binary-encounter-Bethe (BEB) theory on Hartree-Fock orbitals with an ωB97M-V threshold predicts that gaseous [LiCl]2 (name: lithium chloride dimer) (remark: not checked against measurements) has a total electron impact ionisation cross-section at 100 eV of 9.26 Å², a total electron impact ionisation cross-section at 200 eV of 6.97 Å², a total electron impact ionisation cross-section at 500 eV of 3.93 Å² and a total electron impact ionisation cross-section at 1000 eV of 2.35 Å².
rev-vdW-DF2//r2SCAN+rVV10 gives Si(OEt)4 adsorbed on Si(111), with one H on each top Si atom (coverage 0.87 per nm², intact) (remark: not checked against measurements) an adsorbate binding energy Eb (more negative = stronger binding) of -0.58 eV.
HSE06 on r2SCAN geometries predicts that an O atom (bonded to 3 In and 1 Zn; 3.73 Å from the defect) at interstitial H (charge -1; as a hydroxyl; nearest metals Zn at 2.5 Å, In at 2.6 Å, In at 2.6 Å, In at 3.0 Å and In at 3.3 Å) in In-Ga-Zn oxide (amorphous, 10:1:1 metal atomic ratio) (remark: such values missed their lab check; a learned potential made the glass; it may ionize in a larger cell; metals trap two of the electrons, and in HSE06 such forms are almost never as stable as charge +1) has a C_Q(¹⁷O) of -0.90 MHz.
transition-state theory with Eckart tunneling on PW6B95-D3(BJ)//ωB97X-D3(BJ) predicts that the ligand redistribution RuF5(g) + SiH2Cl2(g) → RuHF4(g) + SiHCl2F(g) (remark: not checked against measurements; overstated, as the saddle lies below the reactants) has a log₁₀ of the rate coefficient in cm³ molecule⁻¹ s⁻¹ at 100 °C in the high-pressure limit of -9.6, a log₁₀ of the rate coefficient in cm³ molecule⁻¹ s⁻¹ at 200 °C in the high-pressure limit of -9.9, a log₁₀ of the rate coefficient in cm³ molecule⁻¹ s⁻¹ at 300 °C in the high-pressure limit of -10.6 and a log₁₀ of the rate coefficient in cm³ molecule⁻¹ s⁻¹ at 400 °C in the high-pressure limit of -11.2.
LAK ΔSCF on r2SCAN geometries gives a W atom (bonded to 2 O at 2.18 to 2.35 Å and 7 W at 2.59 to 3.15 Å; 2.7 Å from the defect's centre; in the electrode's outer plane) at a W vacancy (in the electrode's outer plane) in a stack of monoclinic-phase HfO2(010) capacitor with W(110) electrodes and 5.6 excess O atoms per nm² (remark: atoms' shifts narrowly missed their lab check; one small model of the interface) a W 4f binding energy shift with respect to the same atom without the defect of 0.39 eV.
DFT (PBEsol) gives the Al adatom on Ru2Al3(110) (Os2Al3 prototype, Al/Ru termination) (non-reconstructed surface) (remark: not checked against measurements; this ideal face wouldn't be stable in equilibrium; uses lower magnetic states in which it wasn't relaxed) an E_f,eff (300 °C, stoichiometric bulk reference) of -0.03 eV.
DFT (r2SCAN) gives rhombohedral lithium metatantalate [R3c] (LiNbO3 prototype, [2-1-10] tensile loading, all other stresses zero) a volumetric strain at a tensile strain of 10% of 8.0 %, a volumetric strain at a tensile strain of 12.5% of 10.3 % and a volumetric strain at a tensile strain of 15% of 12.5 %.
r2SCAN ΔSCF on r2SCAN+rVV10 geometries predicts that a Cl atom (bonded to Si, and to Ni of the surface) of intact adsorbed SiMe3Cl on clean NiSi(010) (Pnma setting, b the shortest axis) (adsorbed at a surface density of 0.89 × 10¹⁴ per cm²) (remark: its lab check passed, but had no case like this; the thin slab distorts; the surface is metastable, as it has a lower form; at best metastable, as a reacted form is lower) has a Cl 2p3/2 core-level binding energy relative to EF (calibrated against one experimental peak) of 199.94 eV.